Calculations on substitutional iridium on the silicon site (IrSi) in wurtzite carborundum with the study of a defect (r2SCAN, against HSE06's band edges) yield a defect's formation energy in mid-gap, under the growth that favours it of 4.83 eV. With the study of a defect (r2SCAN, against HSE06's band edges), we obtain for substitutional silver on the magnesium site (AgMg) in MgCa2O3 (P-3m1) a defect's formation energy in mid-gap, under the growth that favours it of 0.31 eV and a defect's formation energy in mid-gap on its cheapest site, under the growth that favours it of 0.31 eV. Calculations on substitutional gallium on the zirconium site (GaZr) in monoclinic zirconium oxide with the study of a defect (r2SCAN, against HSE06's band edges, with one trapped carrier's self-interaction removed) yield a defect's formation energy in mid-gap, under the growth that favours it of 1.01 eV. With the study of a defect (r2SCAN, against HSE06's band edges), we obtain for a hydrogen interstitial defect (H_i) in InZn3AgS5 (P1) a defect's formation energy in mid-gap, under the growth that favours it of 1.20 eV. Calculations on a potassium interstitial defect (K_i) in cinnabar (mercuric sulfide) (P3221) with the study of a defect (r2SCAN+rVV10, against HSE06's band edges, with one trapped carrier's self-interaction removed) yield a defect's formation energy in mid-gap, under the growth that favours it of 1.58 eV and an interstitial's formation energy in mid-gap, from its element of -0.60 eV. Calculations on interstitial H in AgIn2AsS2 (I-4m2) with the study of a defect (r2SCAN+rVV10, against HSE06's band edges) yield a defect's formation energy in mid-gap, under the growth that favours it of 0.92 eV. With the study of a defect (r2SCAN, against HSE06's band edges), we obtain for Cr on Hf's site in Hf(CN2)2 (Pbcn) a defect's formation energy in mid-gap, under the growth that favours it of 1.37 eV. With the study of a defect (r2SCAN+rVV10, against HSE06's band edges), we obtain for a sulfur self-interstitial (S_i) in rock-salt lead sulphide a defect's formation energy in mid-gap, under the growth that favours it of 1.68 eV and an interstitial's formation energy in mid-gap, from its element of 1.68 eV. Calculations on interstitial Li in Hg3ZnS4 (P-43m) with the study of a defect (r2SCAN+rVV10, against HSE06's band edges) yield a defect's formation energy in mid-gap, under the growth that favours it of -0.09 eV and an interstitial's formation energy in mid-gap, from its element of -2.12 eV. Calculations on substitutional palladium on the copper site (PdCu) in wurtzite-stannite HgCu2SiS4 with the study of a defect (r2SCAN, against HSE06's band edges) yield a defect's formation energy in mid-gap, under the growth that favours it of 1.18 eV. Calculations on interstitial Se in SnSe5 (C2/m) with the study of a defect (r2SCAN+rVV10, against HSE06's band edges) yield a defect's formation energy in mid-gap, under the growth that favours it of 0.25 eV and an interstitial's formation energy in mid-gap, from its element of 0.25 eV. Calculations on Zn on Al's site in Ga3AlN4 (Cm) with the study of a defect (r2SCAN, against HSE06's band edges, with one trapped carrier's self-interaction removed) yield a defect's formation energy in mid-gap, under the growth that favours it of 1.44 eV.